{"compound": "Ti replacing Hf in the TiN(001) / a-HfO2 / TiN(001) stack with 5.2 O atoms per nm² in excess", "system": "site in the amorphous HfO2 film with 7 O bonds, 9.6 Å from the electrode's outermost plane at interface 2, 8.6×10¹³ cm⁻²", "method": "HSE06", "remark": "one site in one model; a hybrid's energy for a metal is a doubtful reference; not checked against measurements", "formation energy at the electrode's Fermi level (against hcp Ti and hcp Hf) [eV]": 1.52}